GGA-PBEsol run on copper (Cu) [Fm-3m], solute Sb on the (111) surface, Sb dopant occupying a step-edge Cu lattice site, one dopant per 7.6 Å step length, non-reconstructed (332) vicinal slab, 11.7 Å terraces, close-packed B-step with a triangular microfacet (remark: converged only to about 0.04 eV) finished: work function change relative to the clean surface = 0.04 eV